First-principles data

## amorphous InGaZnO4 (cooled at 3 K/ps), Ga atom (bonded to 5 O; 2.90 Å from the defect) at an O vacancy (charge 0; the missing O was bonded to 3 In; nearest metals In at 1.7 Å, In at 2.1 Å, In at 2.4 Å, Ga at 2.9 Å and Ga at 3.5 Å)
DFT (r2SCAN) results
remark: such values missed their lab check; a learned potential made the glass
quadrupole coupling C_Q of ⁷¹Ga: -13.8 MHz
field-gradient asymmetry η: 0.68